{"formula": "trigonal Ti₄Ge₂CO", "sg": "P3̄m1", "xc": "r2SCAN meta-GGA", "Ti 3d electron count per atom (filled states)": 2.9, "centre of gravity of the occupied Ti 3d states with respect to the Fermi energy [eV]": -2.59, "Ge 4s electron count per atom (filled states)": 1.5, "centre of gravity of the occupied Ge 4s states with respect to the Fermi energy [eV]": -9.05, "Ge 4p electron count per atom (filled states)": 2.8, "centre of gravity of the occupied Ge 4p states with respect to the Fermi energy [eV]": -3.66}
{"formula": "monoclinic CrGeSe₃", "sg": "P2₁/m", "xc": "r²SCAN+rVV10 shifted to the HSE06 gap", "calculated onset energy in excess of the band gap Eg [eV]": 0.99, "threshold energy for direct absorption of 10 per micrometer [eV]": 1.30, "direct-transition absorption coefficient α(589 nm) [per μm]": 45, "ideal solar cell efficiency for a 0.5 μm thick absorber with direct absorption only [%]": 0.4}
{"formula": "Y2PSe", "sg": "I41/amd", "xc": "r2SCAN meta-GGA", "CIELAB lightness L*": 46, "a* (CIELAB colour)": -14, "color parameter b*": -14, "CIELAB chroma": 20}
{"formula": "trigonal Np₂ZnBa₃O₉", "sg": "P3̄m1", "xc": "r2SCAN meta-GGA", "effective hole mass parallel to the ab plane [m_0]": 4.1, "c-axis hole effective mass [m_0]": 18}